First-principles data

harmonic transition-state theory on RPBE//rev-vdW-DF2 run on reaction H₂O* + Cl* → HCl* + OH* on Si-terminated tetragonal MoSi₂(112) finished: log10(k_rev/s⁻¹) at 300 °C, per site at unit coverages = 10.7